Compound; Symmetry; Functional; Result
monoclinic cobalt palladium selenide (Co2PdSe6); C2/m, #12; r²SCAN+rVV10; volume 19.7 Å³/atom
cubic praseodymium platinum iodide (Pr3PtI3); I4_132, #214; r²SCAN+rVV10; "shortest Pr–Pt distance 2.90 Å; shortest Pr–I distance 3.29 Å"